First-principles data

FeCoPt6 intermetallic (Fm-3m) / HISS / density of states within about 0.4 eV of the Fermi level 0.331 states/eV per atom / spin polarisation near the Fermi level 11.36 % / largest spin moment on one atom 3.842 μB
Hf3Rh2NiGa3 intermetallic (P31m) / r²SCAN+SOC / density of states within about 0.4 eV of the Fermi level 0.460 states/eV per atom
FePt3 intermetallic (P4/mmm), substitutional W on the Pt site (W_Pt) (site 2 of 2), 1 of 24 replaced / DFT-PBEsol / density of states within about 0.4 eV of the Fermi level 0.878 states/eV per atom / spin polarisation near the Fermi level 1.60 % / net spin moment of the cell 1.498 μB / largest spin moment on one atom 3.267 μB
YMn2Si (R3m) / optPBE-vdW / density of states within about 0.4 eV of the Fermi level 0.809 states/eV per atom
purple plague (AuAl2), substitutional Mg on the Al site (Mg_Al), 1 of 32 replaced / r²SCAN+SOC (remark: doubtful) / density of states within about 0.4 eV of the Fermi level 0.310 states/eV per atom
Y2IrPdC (P4/mmm) / HISS / density of states within about 0.4 eV of the Fermi level 0.316 states/eV per atom
Y2Au4ZnGa3 intermetallic (C222) / r²SCAN+rVV10 / density of states within about 0.4 eV of the Fermi level 0.430 states/eV per atom
vanadium nickel silicide (V3Ni4Si4) (Immm) / DFT-HSE06 (remark: doubtful: a missing or small moment may come from starting with too little spin, or none) / density of states within about 0.4 eV of the Fermi level 0.502 states/eV per atom